Calculated properties

Task: estimate the r²SCAN with HSE06 band edges result for Ge$_{Al}$ in AlGa$_{3}$P$_{4}$ [P$\bar{4}$3m] (atomically ordered alloy) (remark: this method missed its lab check).
Answer: maximum stable charge state 1 e and lowest stable defect charge state 0.00 e

Task: estimate the HSE06 hybrid DFT result for Pt$_{i}$ in B$_{4}$C [Cm] (remark: a lower state may be missing; this method missed its lab check).
Answer: maximum stable charge state 2 e and lowest stable defect charge state -2 e

Q: What does HSE06 hybrid DFT give for B on Sr's site in Aurivillius-phase SrBi2Ta2O9 [Cmc21] (remark: this method missed its lab check)?
A: The maximum stable charge state is 1 e and the lowest stable defect charge state is 0.00 e.

Q: What does DD-RSH-CAM give for P$_{Mg}$ in MgSe$_{8}$Zn$_{7}$ [F$\bar{4}$3m] (atomically ordered alloy)?
A: The maximum stable charge state is 3 e and the lowest stable defect charge state is -1 e.